Calculated properties

1. cubic CsH(100) on a rhombohedral SrZrN2(10-14) substrate: r2SCAN+rVV10 ideal work of separation 0.40 J m-2, minimum interfacial distance 2.39 Å, interfacial dipole -1.58 eV
2. Nb(110)/Ta-terminated Ta2AlC(0001) stack: r2SCAN+rVV10 (remark: this method failed its lab check) ideal work of separation 5.53 J m-2, work of adhesion (lesser of the work of separation and twice the metal surface energy) 4.96 J m-2, wetting angle θ 0 degrees
3. P-4m2 Si3Ge(210) [diamond structure (310)] on P42/mnm GeO2(100): r2SCAN+rVV10 ideal work of separation 1.52 J m-2, minimum interfacial distance 1.62 Å, interfacial dipole -0.68 eV
4. hexagonal MoS2(0001) on a tetragonal HfO2(101) substrate: r2SCAN+rVV10 ideal work of separation 0.37 J m-2, minimum interfacial distance 3.02 Å, interfacial dipole 0.01 eV
5. hexagonal Zr(10-10) on a cubic Sc2O3(100) substrate: r2SCAN+rVV10 (remark: this method failed a lab check: work of separation) ideal work of separation 2.50 J m-2
6. Ag(001)/B-terminated ReB2(0001) stack: r2SCAN+rVV10 ideal work of separation 1.76 J m-2, work of adhesion (lesser of the work of separation and twice the metal surface energy) 1.76 J m-2, wetting angle θ 69 degrees, interface distance d_int 2.24 Å
7. TiN(001) on BeAl2O4(100) (olivine structure): r2SCAN+rVV10 (remark: this method failed a lab check: a work of adhesion's change between two substrates) ideal work of separation 1.24 J m-2, work of adhesion (lesser of the work of separation and twice the metal surface energy) 1.24 J m-2, wetting angle θ 108 degrees
8. CsCl-type TmTl(110) on a hexagonal Tb(10-11) substrate: r2SCAN+rVV10 ideal work of separation 2.04 J m-2, minimum interfacial distance 3.00 Å, contact potential difference Φ(film) − Φ(substrate) 0.62 eV
9. rhombohedral RbSmS2(10-14) on a tetragonal Si3Ge(210) [diamond structure (310)] substrate: r2SCAN+rVV10 ideal work of separation 0.64 J m-2, minimum interfacial distance 2.24 Å, interfacial dipole -1.33 eV
10. trigonal SnS2(0001) on a rhombohedral Ge4As2Te7(0001) substrate: r2SCAN+rVV10 ideal work of separation 0.24 J m-2, minimum interfacial distance 3.57 Å, interfacial dipole 0.54 eV
11. Ba(110)/Ti5Si3(10−10) stack: r2SCAN+rVV10 ideal work of separation 1.83 J m-2, work of adhesion (lesser of the work of separation and twice the metal surface energy) 0.80 J m-2, wetting angle θ 0 degrees, interface distance d_int 2.31 Å
12. cubic GeTe(110) on a pyrochlore La2Zr2O7(110) substrate: r2SCAN+rVV10 ideal work of separation 0.52 J m-2, minimum interfacial distance 1.83 Å, interfacial dipole 1.31 eV